At the RPBE//rev-vdW-DF2 level, *SiCl3CH3 → *SiCl2CH3 + *Cl on the Ni/Si-terminated NiSi(111) facet (remark: the reactant is unbound in this method, so this means little) shows an activation barrier from the adsorbed reactant of 0.93 eV.
At the rev-vdW-DF2 level, the reaction CFO* → CF* + O* on Rh(211) (remark: this method missed its lab check) shows an activation barrier from the adsorbed reactant of 1.22 eV.
At the rev-vdW-DF2 level, the reaction CH3* → CH2* + H* on Mo(321) (remark: this method missed its lab check) shows an activation barrier from the adsorbed reactant of 0.70 eV.
At the r2SCAN+rVV10//rev-vdW-DF2 level, the dissociation of adsorbed CH3N(CH2)NH2 into adsorbed CH3N(CH)NH2 and H on Ru(0001) (remark: the same calculation in rev-vdW-DF2 missed its lab check) shows an activation barrier from the adsorbed reactant of 0.50 eV.
According to r2SCAN+rVV10//rev-vdW-DF2, *Si2H6 → *SiH3SiH2 + *H on NbSi2(10-12) (Si-terminated) (remark: the same calculation in rev-vdW-DF2 missed its lab check; it probably has a faster way to split) has an activation barrier from the adsorbed reactant of 0.00 eV and an energy of the transition state relative to the gas-phase reactant of -1.00 eV.
According to optB88-vdW//rev-vdW-DF2, the breakup of surface-bound CH3NH2 into an adsorbed CH3NH fragment and one hydrogen adatom on the scandium/silicon-terminated (010) face of ScSi (c the shortest axis, b the longest) (remark: the same calculation in rev-vdW-DF2 missed its lab check; the program warned about an electronic state) has an activation barrier from the adsorbed reactant of 1.01 eV.
At the rev-vdW-DF2 level, the reaction CH2OH* → CHOH* + H* on Ir(111) (remark: this method missed its lab check) shows an activation barrier from the adsorbed reactant of 0.43 eV.
According to RPBE//rev-vdW-DF2, *CH3CH2CH → *CH3CH2C + *H on TaSi2(10-12) (Si-terminated) has an activation barrier from the adsorbed reactant of 0.53 eV.
According to r2SCAN+rVV10//rev-vdW-DF2, the dissociation of adsorbed CH3C(O)CHC(CH2)O into adsorbed CH2C(O)CHC(CH2)O and H on Co(0001) (remark: the same calculation in rev-vdW-DF2 missed its lab check) has an activation barrier from the adsorbed reactant of 0.96 eV.
At the RPBE//rev-vdW-DF2 level, the reaction Al(CH2CHCH2)(N(CH3)2)2* → Al(CH2CHCH2)(N(CH3)2)* + N(CH3)2* on Al/Ir-terminated IrAl(110) shows an activation barrier from the adsorbed reactant of 0.88 eV and an energy of the transition state relative to the gas-phase reactant of -0.59 eV.
At the optB88-vdW//rev-vdW-DF2 level, SiH3SiHSiH3* → SiH3SiH* + SiH3* on Si-terminated C54-TiSi2(111) (remark: the same calculation in rev-vdW-DF2 missed its lab check; the saddle has no imaginary mode on a rigid slab) shows an activation barrier from the adsorbed reactant of 0.59 eV.
According to RPBE//rev-vdW-DF2, CH2CCH2* → CH2C* + CH2* over Ni-terminated δ-Ni2Si (100) (b < a < c) has an activation barrier from the adsorbed reactant of 1.06 eV and an energy of the transition state relative to the gas-phase reactant of 0.18 eV.